Calculated properties

crystal  space group  theory  computed band gap [eV]
ordered SnMoSe3.5S0.5  Pm  PBE+D3(BJ)  0.00